formula	symmetry	case	functional	remark	result
missing oxygen atom with 2 added hydrogen atoms near the GaN(1-100)/SiO2 interface	-	0.7 Å into the amorphous SiO2 from interface 1	HSE	one site in one model; a metastable level; includes a wider rearrangement of the stack; this method missed its lab check	E(+2/+1) − EV, with EV of GaN 3.00 eV
InAl3As4	P-43m, cubic	Mg_i center, an ordered alloy	r²SCAN with HSE06 band edges	a further charge may be stable; a lower state may be missing; the guest may have taken a host atom's site	lowest value of q among the stable charge states 0.00 e
Pd2Si	P-62m	Pt migration by the vacancy mechanism, on Pd's site, paired with a vacancy of Pd, rich limits set by the pure elements or spontaneous vacancies, ignoring other compounds	PBEsol on r²SCAN geometries	the same calculation in r2SCAN missed its lab check; diffusion in real samples may be far faster	diffusion activation energy at the equilibrium vacancy concentration under Pd-rich conditions 2.92 eV; diffusion activation energy at the equilibrium vacancy concentration under Si-rich conditions 1.77 eV
Ca-Ti codoped zincblende Al0.67Sc0.33N with 8.33% and 8.33% of the cations replaced, respectively	-	stress-free, one quasi-random Al24Sc16Ti4Ca4N48 cell	DFT-LDA	not checked against measurements	cell length a 4.577 angstrom
clean rutile TiO2 (110) surface	-	ordered monolayer of the amine C12H27N (R-NH2 → RNH2*, R = dodecyl)	BEEF-vdW on rev-vdW-DF2 geometries	this kind of calculation missed its lab check; sensitive to the slab's thickness; at one density or more, not every molecule is bonded to the surface	surface coverage that minimizes the energy per molecule (out of 2.61, 3.49 and 5.23) 2.61 molecules/nm²
α-cristobalite SiO2(101) with 4.9 single silanols per nm²	-	Mo atom (in C8H19MoN2S; bonded to 2 N and S, and to O of the surface) of the adsorbed product of the step O-Mo(NtBu)2(NMe2)* + H2S → O-Mo(NtBu)2(SH)* + HNMe2 (earlier: Mo(NtBu)2(NMe2)2 binds at O-H and loses NMe2 as HNMe2), coverage 0.61 per nm²	HSE06 ΔSCF on r²SCAN+rVV10 geometries	not checked against measurements; the product may have lower forms; less sure for a transition metal in a compound	core-level Mo 3d5/2 binding-energy shift (relative to Mo bonded to 4 N in gaseous Mo(NtBu)2(NMe2)2) 1.06 eV
amorphous InGaZnO4 surface model (OH coverage = 6.9 nm⁻²)	-	band of the bend of OH bonded to two Zn (mixed with the bend of OH bonded to Ga and In; the lower in wavenumber of 2 such; one mode per cell) at the reacting site after the step O-SiH3* + H2O → O-SiH2(OH)* + H2 (earlier: SiH3(NiPr2) binds at O-H and loses NiPr2 as HNiPr2), 1.2 nm² cell	r²SCAN+rVV10	not checked against measurements; one small patch, and a learned potential made the glass; the product may have lower forms	surface-normal component of the infrared intensity per cell 8.3 km/mol
one Mn atom adsorbed on the Ta(110) slab with an applied equibiaxial tensile strain of 1.5%	-	-	GGA-PBEsol	the same calculation in r2SCAN+rVV10 missed its lab check on metal adatoms	adatom adsorption energy, E_ads = E(slab+atom) − E(slab) − E(atom) -3.863 eV